Calculated properties

When HgGa₂O₂Se₂ (space group P1, triclinic) is calculated with DFT (PBEsol) (remark: doubtful), the harmonic average of the effective mass of holes over crystal directions is 1.059 m_e.
When SrBiCuS₂Se (space group Cmcm, orthorhombic) (constrained to the SrYCuS₂Se lattice) is calculated with r2SCAN meta-GGA (remark: doubtful), the harmonic average of the effective mass of holes over crystal directions is 1.142 m_e.
When ordered Cd₀.₁₂₅Zn₀.₈₇₅S₀.₇₅Se₀.₂₅ (space group P3m1, trigonal) is calculated with r2SCAN meta-GGA, the harmonic average of the effective mass of holes over crystal directions is 0.444 m_e.
When NiN4H6O4 (space group C2/m) is calculated with rev-vdW-DF2 (remark: doubtful), the harmonic average of the effective mass of holes over crystal directions is 6.453 m_e.
When CaB2O3F2 (space group P31m) is calculated with r2SCAN meta-GGA, the harmonic average of the effective mass of holes over crystal directions is 1.659 m_e, the elastic constant C11 is 260.4 GPa, the elastic constant C12 is 81.46 GPa, the elastic constant C13 is 14.61 GPa and the elastic constant C33 is 141.1 GPa.
When ordered Ba₀.₅Sr₀.₅Zr₀.₅Ti₀.₅O₃ (space group F-43m, cubic) (+4.5% uniaxial deformation along [001], cell otherwise fixed) is calculated with rev-vdW-DF2 (remark: doubtful), the harmonic average of the effective mass of holes over crystal directions is 1.258 m_e.
When BaSrGeS₄ (space group P2₁/m, monoclinic) (-2.4% uniaxial deformation along [100]) is calculated with DFT (PBEsol), the harmonic average of the effective mass of holes over crystal directions is 0.568 m_e, the E(ε) − E(0) is 1.932 meV/atom and the uniaxial stress (+ tensile, − compressive) is -0.849 GPa.
We ran rVV10 on C₇H₇NO₂S₄ (space group P2₁/c, monoclinic) (external pressure of 3 GPa) (remark: doubtful) and found that its harmonic average of the effective mass of holes over crystal directions is 4.621 m_e.
When Li2CN2 (space group I4/mmm) (+0.5% biaxial strain in the (001) plane) is calculated with DFT-LDA, the harmonic average of the effective mass of holes over crystal directions is 1.044 m_e, the E(ε) − E(0) is -0.032 meV/atom and the mean in-plane stress σ_∥ (positive = tensile) is 0.364 GPa.
We ran r2SCAN meta-GGA on CaTiP2O8 (space group C2/m) (remark: doubtful) and found that its harmonic average of the effective mass of holes over crystal directions is 3.517 m_e.
We ran r2SCAN meta-GGA on Ag₂HfSe₃ (space group C2/m, monoclinic) (remark: doubtful) and found that its harmonic average of the effective mass of holes over crystal directions is 0.820 m_e.
We ran HSE06 hybrid DFT on BaMgAg₂As₂O₈ (space group P-3, trigonal) (constrained to the BaMgAg₂V₂O₈ lattice) (remark: doubtful) and found that its harmonic average of the effective mass of holes over crystal directions is 1.904 m_e.
We ran M11-L on silicon carbide (space group P3m1, trigonal) and found that its harmonic average of the effective mass of holes over crystal directions is 0.600 m_e. When SiC (alpha, wurtzite, P63mc) is measured, the hole mass is 1 m_e (300 K).
We ran SCAN on CsRb₂BiO₄ (space group I-42m, tetragonal) (remark: doubtful) and found that its harmonic average of the effective mass of holes over crystal directions is 5.469 m_e.
When SnC₂N₂Se₂ (space group P-1, triclinic) is calculated with vdW-DF, the harmonic average of the effective mass of holes over crystal directions is 0.693 m_e.
When ScNbO4 (space group Cmmm) (+1.6% uniaxial strain along [100]) is calculated with r2SCAN meta-GGA, the harmonic average of the effective mass of holes over crystal directions is 2.175 m_e, the E(ε) − E(0) is 3.866 meV/atom and the uniaxial stress (+ tensile, − compressive) is 6.841 GPa.
When potassium tetrafluoromanganate(II) (space group Fmmm, orthorhombic) is calculated with DFT (PBEsol) (remark: doubtful), the harmonic average of the effective mass of holes over crystal directions is 6.388 m_e.
We ran MS-B86bl on ZrSnSi₂O₈ (space group I-4, tetragonal) ((001)-plane biaxial strain: -1.5%) (remark: doubtful) and found that its harmonic average of the effective mass of holes over crystal directions is 1.685 m_e.
When Co2BiAsS2 (space group P21) is calculated with TASK, the harmonic average of the effective mass of holes over crystal directions is 0.531 m_e.
When CuGaSiTe₄ (space group I-4, tetragonal) is calculated with DFT (PBEsol), the harmonic average of the effective mass of holes over crystal directions is 0.214 m_e, the Voigt–Reuss–Hill shear modulus is 21.14 GPa, the Hill-averaged Young's modulus is 52.95 GPa, the elastic constant C11 is 55.61 GPa and the elastic constant C12 is 18.91 GPa.
We ran r2SCAN meta-GGA on YScSe₂O₆F₂ (space group Pm, monoclinic) (+1.6% equibiaxial strain in (010), other strain components zero) (remark: doubtful) and found that its harmonic average of the effective mass of holes over crystal directions is 2.274 m_e.
We ran TASK on C₄S₆ (space group P2₁/c, monoclinic) ((010)-plane biaxial strain: -3%) and found that its harmonic average of the effective mass of holes over crystal directions is 2.483 m_e.
When ordered AlP₀.₂Sb₀.₈ (space group I-4, tetragonal) (external pressure of 3 GPa) is calculated with r2SCAN meta-GGA, the harmonic average of the effective mass of holes over crystal directions is 0.275 m_e.
We ran r2SCAN+rVV10 on PbAs2S4 (space group R-3m) and found that its harmonic average of the effective mass of holes over crystal directions is 0.503 m_e, its Voigt–Reuss–Hill shear modulus is 7.88 GPa, its Hill-averaged Young's modulus is 22.30 GPa, its elastic constant C11 is 72.70 GPa and its elastic constant C12 is 71.00 GPa.